First-principles data

formula, case, method, remark, total spin-up minus spin-down population of the O atoms [electrons], total spin-up minus spin-down population of the Sc atoms [electrons], total spin-up minus spin-down population of the Ti atoms [electrons], total spin-up minus spin-down population of the Zr atoms [electrons]
monoclinic zirconia, "Ti dopant on a Zr site neighboring a Sc dopant on a Zr site, 0 charge state, S = 1/2, symmetry close to C1", PBEsol on HSE06 geometries, "a lower, rearranged state exists", 1.05, -0.01, 0.00, -0.04